DFT results

According to r²SCAN, AuAl (space group P213, no. 198) (remark: doubtful: the cell is unstable against strain in DFT) has an elastic constant C11 of 46.61 GPa, an elastic constant C12 of 148.5 GPa and an elastic constant C44 of 20.42 GPa. In the lab, GeO2 (rutile, P42/mnm) shows a band gap of 4.68 eV. According to BEEF-vdW, α-cristobalite germania has a calculated smallest direct gap of 3.260 eV. At the r²SCAN level, Ni9InSn2 (space group P4/mmm, no. 123) (remark: doubtful: it includes the strain energy of another functional's geometry) shows an energy of formation of -0.11 eV/atom. At the SCAN level, Ba3CaRu2O9 (space group P-3m1, no. 164) (remark: doubtful: it includes the strain energy of another functional's geometry) shows an energy of formation of -2.37 eV/atom. According to GGA-PBEsol, K2BaMnV2O8 (space group P-3m1, no. 164) ((11-20)-plane biaxial strain: +2%) (remark: doubtful) has a hole mass (harmonic mean over directions) of 7.033 m_e. According to HSE, 2H-strontium nickelate (ε_[1-100] = -1.5%, uniaxial) has a mean transverse strain of 0.316 %. At the r²SCAN level, Pb4CdTe5 (space group I4/mmm) (+1% biaxial strain in the (001) plane) shows a volume of 34.2 Å³/atom. According to HSE, Pb3Si3N8 (space group P-6) (-1.6% biaxial strain in the (0001) plane) has a strain normal to the (0001) plane of 0.411 %. According to r2SCAN+D3(BJ), TiPtS2Te2 (space group P2/m, no. 10) has a calculated band gap of 0.00 eV. According to GGA-PBEsol, NbFe4Rh (space group F-43m, no. 216) (up-up-down-down magnetic structure) has a mean distance to the nearest neighbour of 2.470 Å. According to r²SCAN, Sc4Sb3Se (space group Cmmm, no. 65) has a lattice constant a of 8.207 Å, a lattice constant b of 11.58 Å, a lattice constant c of 4.091 Å, a density of 5.332 g/cm³, a mean distance to the nearest neighbour of 2.876 Å and a shortest distance from Se to its first shell of neighbours of 2.853 Å. At the EAM (force field) level, NiCu4 (space group P42/m, no. 84) (at 8 GPa) shows a volume of 11.2 Å³/atom. According to rVV10, C8H8OS2 (space group P-1, no. 2) ((001)-plane biaxial strain: +0.5%) (remark: doubtful) has a mean electron mass of 4.11 m_e. At the DFT-LDA level, LiZrRhSn (space group F-43m, no. 216) shows a bulk modulus of 147 GPa. At the GGA-PBEsol level, PbZnS2 (space group P3m1, no. 156) shows a volume of 25.4 Å³/atom. According to optPBE-vdW, Ba4BiO6 (space group R-3c, no. 167) (remark: doubtful: it includes the strain energy of another functional's geometry) has an energy of formation of -2.45 eV/atom. According to HSE, Mo4Al (space group I4/m, no. 87) has a bulk modulus of 245 GPa. At the r2SCAN+D3(BJ) level, Bi2Sb2STe5 (space group R3m, no. 160) (+2% strain along the [11-20] axis, no transverse cell relaxation) shows a hole mass (harmonic mean over directions) of 0.461 m_e, an energy relative to the unstrained cell of 2.906 meV/atom and a uniaxial stress, positive in tension of 1.453 GPa. According to GGA-PBEsol, HgAs2 (space group Pna21, no. 33) has a shear modulus (Hill average) of 20.20 GPa, a Young's modulus (Hill average) of 53.24 GPa, a Poisson's ratio (Hill average) of 0.318, a longitudinal speed of sound in a polycrystal of 3.255 km/s and a transverse speed of sound in a polycrystal of 1.681 km/s. According to HSE, K2GeBr6 (space group I4/m) has a calculated band gap of 2.05 eV. When SnSe2 (phase not stated) is measured, the smallest direct gap is 1.97 eV (single crystal, 77 K, allowed direct transitions, n-type, optical absorption). At the HSE06+D3(BJ) level, tin diselenide (SnSe2) (space group R-3m, no. 166) shows a calculated smallest direct gap of 1.266 eV. At the SevenNet-0 (machine-learned potential) level, Tl3TeO3F3 (space group R3, no. 146) (remark: doubtful: it relaxed to a cell whose proportions differ from the given one's by over 8%) shows a shear modulus (Hill average) of 3.56 GPa, a Young's modulus (Hill average) of 10.22 GPa, an elastic constant C11 of 33.66 GPa, an elastic constant C12 of 31.20 GPa, an elastic constant C13 of 21.88 GPa and an elastic constant C33 of 25.93 GPa. At the PBEsol+SOC level, VCrIr6 (space group P4/mmm, no. 123) shows a net moment of 0.17 μB/atom. According to LAK, NiCo3Ag3Cu (space group P-4m2) has a density of states within about 0.2 eV of the Fermi level of 0.709 states/eV per atom, a spin polarisation near the Fermi level of -68.34 % and a largest spin moment on one atom of 2.051 μB.